Simulation summary

## film of Yb on c-BN(110)
r²SCAN with HSE06 band edges results
remark: this method failed its lab check
φBn: 1.81 eV
φBp: 3.98 eV

## VRh on 3C-SiC(001)
r²SCAN with HSE06 band edges results
remark: this method failed its lab check
φBn: 0.61 eV
φBp: 1.61 eV